First-principles data

SnZnNi₆ [No. 187] by r2SCAN meta-GGA → a 5.148 angstrom, cell length c 4.128 angstrom
Ga₈Te₃Se₃S₂ [No. 8], Ga-site Sn (Sn(Ga)) (site 4 of 8), 1 in every 16 substituted by r2SCAN+D3(BJ) → a 33.58 angstrom, cell parameter along the b axis 3.897 angstrom, cell length c 6.633 angstrom, avg. dopant–NN distance (4 neighbors) 2.655 angstrom, relative change in mean atomic volume 1.657 %
InPt₄Ba [No. 216] by DFT (PBEsol) → a 7.724 angstrom
Ti₂LaKO₆ [No. 44], La-site Zr (Zr(La)), 1 in every 4 substituted by r2SCAN meta-GGA → a 5.539 angstrom, cell parameter along the b axis 7.754 angstrom, cell length c 5.504 angstrom, avg. dopant–NN distance (12 neighbors) 2.675 angstrom, relative change in mean atomic volume -0.705 %
Al₂CuCoRh₂Ti₂ [No. 115], Co-site Ir (Ir(Co)), 1 in every 4 substituted by r2SCAN meta-GGA → a 4.259 angstrom, cell length c 6.035 angstrom, avg. dopant–NN distance (8 neighbors) 2.637 angstrom, relative change in mean atomic volume 0.753 %
InZnBa [No. 12] by r2SCAN meta-GGA → a 11.64 angstrom, cell parameter along the b axis 5.053 angstrom, cell length c 8.282 angstrom
AuSb₂S₂ [No. 2], Au-site Cd (Cd(Au)), 1 in every 6 substituted by rVV10 → a 4.070 angstrom, cell parameter along the b axis 7.329 angstrom, cell length c 9.060 angstrom, avg. dopant–NN distance (6 neighbors) 2.940 angstrom, relative change in mean atomic volume 1.619 %
Ga₄N₂AsSb [No. 115] by r2SCAN meta-GGA → a 3.631 angstrom, cell length c 10.68 angstrom
MgO₂ [No. 205], Mg-site Pt (Pt(Mg)), with 12.5% platinum by r2SCAN meta-GGA → a 4.886 angstrom
ZnCo₂Ge [No. 123] by r2SCAN meta-GGA → a 2.844 angstrom, cell length c 5.677 angstrom, density 9.252 g/cm^3, nearest-neighbor distance averaged over all atoms 2.437 angstrom, average distance d_avg from Zn to the 14 nearest atoms 2.654 angstrom
SnGe₃S₂Se₂ [No. 160] by DFT (PBEsol) → a 3.905 angstrom, cell length c 39.38 angstrom
HfCoGe [Pnma] by r2SCAN meta-GGA → a 6.454 angstrom, cell parameter along the b axis 3.891 angstrom, cell length c 7.139 angstrom, density 11.49 g/cm^3, nearest-neighbor distance averaged over all atoms 2.492 angstrom, min. internuclear distance 2.377 angstrom
SrAgIn2Sn [I4mm] by r2SCAN meta-GGA → a 4.655 angstrom, cell length c 12.48 angstrom
Ag3Al4 [R-3m] by r2SCAN meta-GGA → a 2.939 angstrom, cell length c 46.18 angstrom, density 6.225 g/cm^3, nearest-neighbor distance averaged over all atoms 2.743 angstrom, min. internuclear distance 2.729 angstrom
Ru₆YAs₄ [No. 187], As-site Si (Si(As)) (9-fold site), 1 in every 12 substituted by r2SCAN meta-GGA → a 7.117 angstrom, cell length c 3.819 angstrom, avg. dopant–NN distance (9 neighbors) 2.480 angstrom, relative change in mean atomic volume -0.561 %
InAgGeS₄ [No. 82] by HSE06 hybrid DFT → a 5.949 angstrom, cell length c 9.968 angstrom